Within r2SCAN meta-GGA, Ir (iridium) in Fm-3m, No. 225 (isobaric, 8 GPa hydrostatic pressure) is found to have a lattice parameter along the a axis of 3.818 Å.
wurtzite GaN with B on 16.7% of the cation sites ((0001) film at 0% biaxial strain, one quasi-random Ga40B8N48 cell) was studied in DFT (PBEsol) (remark: not checked against measurements), where its unit-cell edge length a equals 3.074 Å and its c lattice parameter equals 5.044 Å.
polar orthorhombic (Pca21) HfO2 with Ti on 6.25% of the cation sites ((001) film at -2% biaxial strain, one quasi-random Hf30Ti2O64 cell) was studied in DFT (PBEsol) (remark: not checked against measurements), where its unit-cell edge length a equals 5.114 Å, its lattice constant b equals 4.899 Å and its c lattice parameter equals 5.095 Å.
Al0.83Sc0.17N (zinc blende, compensating vacancies: 2.08% of cation sites, 2.08% of N sites) (stress-free, Al39Sc8N47 SQS supercell, one configuration) was studied in DFT-LDA, where its unit-cell edge length a equals 4.422 Å.
Within DFT (PBEsol), AlN:Ga (83.3 cat%), layered hexagonal structure with the layers fixed flat (stress-free, Ga40Al8N48 SQS supercell, one configuration) is found to have a unit-cell edge length a of 3.304 Å and a c lattice parameter of 4.636 Å.
wurtzite Al0.75Sc0.25N with Hf on 4.17% of the cation sites and C on 4.17% of the anion sites (stress-free, Al34Sc12Hf2C2N46 SQS supercell, one configuration) was studied in r2SCAN+rVV10 (remark: not checked against measurements), where its unit-cell edge length a equals 3.256 Å and its c lattice parameter equals 4.980 Å.
Within DFT-LDA, HfO2 in the polar orthorhombic Pca2_1 structure doped with Si at 6.25% of cation sites and containing uncompensated O vacancies at 3.12% of O sites (stress-free, Hf30Si2O62 SQS supercell, one configuration) (remark: not checked against measurements) is found to have a unit-cell edge length a of 5.180 Å, a lattice constant b of 4.943 Å and a c lattice parameter of 4.937 Å.
Within r2SCAN meta-GGA, rocksalt-structured AlN with substitutional Cr at a cation fraction of 50% (stress-free, Al24Cr24N48 SQS supercell, one configuration) (remark: not checked against measurements; an electronic state is unsure) is found to have a unit-cell edge length a of 4.117 Å.
B3-type AlN with cation-site occupancies of 25% Ca and 25% Ti (stress-free, Al24Ca12Ti12N48 SQS supercell, one configuration) was studied in r2SCAN+rVV10 (remark: not checked against measurements), where its unit-cell edge length a equals 4.631 Å.
(Al, H) co-doped anatase TiO2 (1 Al_Ti + 1 H_i in 8 f.u.) (lowest-energy configuration found, zero stress, space group P1, axes of the ideal anatase cell with a ≤ b) was studied in DFT-LDA (remark: not checked against measurements), where its unit-cell edge length a equals 3.725 Å, its lattice parameter b equals 3.734 Å, its unit cell parameter c equals 9.438 Å, its cell volume per formula unit equals 32.82 Å3 and its largest cell-angle deviation Δθ_max from 90° equals 0.3 degrees.
Within r2SCAN+rVV10, wurtzite AlN with Zn on 18.8% of the cation sites and compensating vacancies on 6.25% of the N sites (stress-free, Al39Zn9N45 SQS supercell, one configuration) (remark: not checked against measurements) is found to have a unit-cell edge length a of 3.150 Å and a c lattice parameter of 5.030 Å.
RP Sr4Ti3O10 ((001) film at -3% biaxial strain, space group Cmce, the ideal Ruddlesden-Popper cell's axes a ≤ b) was studied in DFT-LDA (remark: not checked against measurements; the Ruddlesden-Popper cell can't hold tilts that may lower it), where its unit-cell edge length a equals 3.734 Å, its lattice parameter b equals 3.734 Å, its unit cell parameter c equals 28.542 Å, its cell volume per formula unit equals 198.93 Å3 and its average inter-octahedral bond angle at the shared anions equals 166.8 degrees.
Within DFT-LDA, rocksalt-structured Ga0.75Sc0.25N with substitutional In at a cation fraction of 12.5% (stress-free, Ga30Sc12In6N48 SQS supercell, one configuration) (remark: not checked against measurements) is found to have a unit-cell edge length a of 4.313 Å.
Within DFT-LDA, zinc blende ZnO with Be on 50% of the cation sites (stress-free, one quasi-random Zn24Be24O48 cell) (remark: not checked against measurements) is found to have a unit-cell edge length a of 4.120 Å.
Within r2SCAN meta-GGA, cubic zinc-blende Al0.83Sc0.17N with 16.7% of the cations substituted by Lu (stress-free, Al32Sc8Lu8N48 SQS supercell, one configuration) (remark: not checked against measurements) is found to have a unit-cell edge length a of 4.576 Å.
Within r2SCAN meta-GGA, SrMgPt intermetallic in Pnma, No. 62 (cell setting with b < a < c) is found to have a lattice parameter along the a axis of 7.577 Å, a lattice parameter b of 4.420 Å and a unit-cell parameter c of 8.607 Å.